Simulation summary

r²SCAN+rVV10 predicts that zb-ZnO:Be with Be on 50% of cation sites (fully relaxed, single Zn24Be24O48 SQS) has an effective coordination number of Zn of 4.0, an average bond distance of Zn to its bonded neighbors of 1.944 Å, an effective coordination number of Be of 3.9, an average bond distance of Be to its bonded neighbors of 1.677 Å, an effective coordination number of O of 3.3 and an average bond distance of O to its bonded neighbors of 1.753 Å.
transition-state theory on r²SCAN+rVV10 gives the reaction [C5H7O2]* + HfCp2Cl2 → Cl* + [C5H7O2]Hf(C5H5)2Cl* (HfCp2Cl2 = dichlorobis(cyclopentadienyl)hafnium) at a full inhibitor layer of acetylacetone (enol) (bound by Hacac → C5H7O2* + ½ H2; 2.5 per nm²) on pristine Ru(0001) (supercell area 1.57 nm², p_gas = 10 Pa) (remark: not checked against measurements; an unconfirmed saddle; with estimated vibrations) an Arrhenius activation energy of the reaction from the adsorbed state at 250 °C of 0.87 eV, a log10(A / s⁻¹) for the reaction from the adsorbed state at 250 °C of 11.6, a log k (base 10, k in s⁻¹) for the surface reaction from the adsorbed state at 250 °C of 3.2, a log10 kr (reverse reaction, kr in s⁻¹) at 250 °C of -0.7 and a log10 of the site-normalized forward reaction rate in s⁻¹ at 250 °C, treating the reaction as irreversible of -2.2.